| crystal | space group | system | functional | electron affinity χ [eV] |
|---|---|---|---|---|
| ordered Cd0.8Hg0.2S0.8Se0.2(010) slab | Cm | 6.2 Å thick film | HSE06 | 3.90 |